DFT results

| Formula | Case | Theory | Remark | lg(r/s⁻¹) per free surface site, gas → TS, 1 Torr, 400 °C | lg(r/s⁻¹) per free surface site, gas → TS, 1 Torr, 550 °C | lg(r/s⁻¹) per free surface site, gas → TS, 1 Torr, 700 °C | Base-10 logarithm of the rate constant (s⁻¹) at 400 °C, with the adsorbed state as the initial state | Base-10 logarithm of the rate constant (s⁻¹) at 550 °C, with the adsorbed state as the initial state | Base-10 logarithm of the rate constant (s⁻¹) at 700 °C, with the adsorbed state as the initial state |
|---|---|---|---|---|---|---|---|---|---|
| otherwise clean GaAs(001) with the β2(2×4) reconstruction | reaction PH3(g) + Cl* → PH2* + HCl(g) (exchange with a surface group; the molecule's H atom bonds to the surface group's Cl atom, and the rest of the molecule stays on the surface) at a surface Ga atom at the trench's edge, neighbouring As site occupied by H, cell area 2.55 nm² | transition-state theory on rev-vdW-DF2//r2SCAN+rVV10 | not checked against measurements; a higher saddle may lie on the way; the barrier may be largely the molecule's release from another site; the products lie above the transition state | -6.0 | -4.4 | -3.3 | -0.5 | 2.0 | 3.6 |